Computed values

formula & case & functional & remark & ⁶⁷Zn quadrupole coupling constant (C_Q) [MHz] \\
\hline
a-InGaZnO4 at a low density of 5.53 g/cm³ & Zn atom (bonded to 5 O; 4.00 Å from the defect) at interstitial H (charge -1; as H on metal; nearest metals In at 2.0 Å, In at 2.0 Å, Zn at 2.4 Å, Zn at 2.9 Å and In at 3.1 Å) & HSE06 on r2SCAN geometries & such values missed their lab check; a learned potential made the glass; usually not the lowest form at this charge & -17.0 \\